DFT results

ZnAl3ZrN5 [P6_3mc] was studied in r2SCAN, where its calculated minimum direct band gap equals 2.86 eV.
In the lab, Sb2Te3 (rhombohedral, R-3m) shows a formation enthalpy of -56.5 kJ/mol, or -0.117 eV/atom (298 K). Sb2Te3 [Pnma] (no spin) was studied in r2SCAN+rVV10, where its ΔE_f equals -0.1 eV atom⁻¹.
Within r2SCAN, KNaLiP7 [P2_12_12_1] is found to have a ρ of 1.95 g/cm³ and a cohesive energy per atom of 3.16 eV atom⁻¹.
In the lab, MgO (rock-salt, Fm-3m) shows a band gap of 8.0 eV (approximate value). Within r2SCAN, zinc-blende magnesium oxide is found to have a calculated minimum direct band gap of 4.33 eV.
Zn3Ru8Te19 [Cmc2_1] was studied in Meep, on r2SCAN+rVV10 with the gap of HSE06, where its wire-grid polarisation extinction ratio for 365 nm light equals 52.9 dB and its transmission of the wire grid at 365 nm equals 56 %.
Within r2SCAN, V2C [P-3m1] is found to have a λ_ep⟨(ħω)²⟩ in r²SCAN, including any correction for spin–orbit coupling of 252 meV² and an Allen-Dynes logarithmic average frequency ω_ln (r2SCAN, any SOC correction included) of 25.8 meV.
CdZn3Sb8O16 [P2] was studied in r2SCAN+rVV10, where its ΔE_f equals -1.5 eV atom⁻¹.
NdNi2Si2 [I4/mmm] was studied in PBEsol, where its upshift of the highest-wavenumber Raman line at 1% compressive linear strain equals 15.5 cm-1.